Calculated properties

Pb₇Se₆Te [No. 166], neutral Va_{Pb} center (site 3 of 4), 42-atom supercell by r2SCAN meta-GGA → average nearest-neighbor outward relaxation at the defect site 0.088 angstrom, maximum displacement of a host atom from its unrelaxed position 0.136 angstrom